DFT results

With HSE06, we obtain for Au2GaZr(110) surface [No. 225] (4.6 Å film) a N(E) within ~0.2 eV of EF of 0.565 states/eV per atom.

With BEEF-vdW, we obtain for AgAuPdSn(110) surface [No. 216] (18.4 Å film) a N(E) within ~0.2 eV of EF of 0.365 states/eV per atom.